First-principles data

Compound & Space group & Case & Method & Result \\
\hline
CaBaSTe & #11 & - & DFT-PBEsol & calculated electronic band gap 1.19 eV \\
ordered Mo$_{0.5}$W$_{0.5}$N$_2$ & #187 & 2/2 superlattice & AK13 & calculated electronic band gap 1.05 eV \\
MnOF$_2$ & #123 & - & DFT-r2SCAN & reflectance R at λ = 589 nm 18.68 %; 589 nm refractive index 0.956; k at 589 nm 0.936; 193 nm refractive index 1.006; k at 193 nm 0.650 \\
Zn$_4$Eu$_2$Si$_3$Ge & #38 & - & DFT-PBEsol & formation energy from the elements -0.44 eV/atom \\
In$_4$AuRh & #123 & - & PBEsol+DMFT & calculated electronic band gap 0.00 eV \\
Cu$_2$Zr$_2$SiGeP$_2$ & #11 & 2/2 superlattice & DFT-r2SCAN & D$_{calc}$ 6.345 g/cm^3; nearest-neighbor distance averaged over all atoms 2.511 Å; lattice parameter a 7.207 Å; unit-cell edge length b 3.606 Å; lattice parameter c 9.512 Å; angle β between the conventional lattice vectors a and c 90.00 ° \\
ScCu2Al3 & P6/mmm & - & PET-OMAD-S (machine-learned potential) & volume per atom 15.5 Å3/atom \\
Cu2As2SeS & Pmc21 & 1 + 1 superlattice & DFT-PBEsol & volume per atom 20.0 Å3/atom \\